Simulation summary

* gaseous SnMe3(CH2Ph), name: (benzyl)trimethyltin: B2GP-PLYP-D3(BJ)//ωB97X-D3(BJ) (remark: not checked against measurements) vertical IE 8.03 eV, adiabatic ionization energy 7.52 eV
* gaseous OPh, name: phenoxyl radical: PBE0-D3(BJ)//ωB97X-D3(BJ) (remark: not checked against measurements) vertical IE 8.81 eV, EA_v 2.05 eV, vertical photodetachment energy of the anion 2.19 eV